Simulation summary

CdZnSnGeO6 (R3) (+5.4% shear strain between [0001] and [1-100]) was studied in DFT-PBEsol, where its electron band mass equals 0.19 m_0. Within DFT-PBE, TaSbO5 (C2/m) is found to have a lowest zone-center optical phonon frequency (negative if imaginary) of -28.24 cm^-1. Within DFT-PBEsol, Ga3P2As (P3m1) is found to have a lowest zone-center optical phonon frequency (negative if imaginary) of 61.19 cm^-1. Within PET-OMat-S (machine-learned potential), Ga$_{2}$AgAs$_{2}$ (Cmmm) is found to have an E$_{form}$ of 0.12 eV atom⁻¹. ordered W$_{0.75}$Mo$_{0.25}$Se$_{2}$ (P$\bar{6}$m2) (biaxially strained by -3% in the (0001) plane, cell otherwise fixed) was studied in PBE+D3(BJ), where its electron band mass equals 0.39 m_0. InZn$_{2}$Mn$_{3}$ (P4/mmm) was studied in PET-OMat-S (machine-learned potential), where its E$_{form}$ equals 0.09 eV atom⁻¹. CaPbO$_{2}$ (P$\bar{6}$m2) was studied in r2SCAN+D3(BJ), where its calculated lowest direct bandgap equals 2.263 eV. YTaO4 (Cmmm) was studied in DFT-PBE, where its lowest zone-center optical phonon frequency (negative if imaginary) equals -128.3 cm^-1, its average electronic part of the relative permittivity equals 4.830 and its static refractive index n(0) averaged over directions equals 2.198.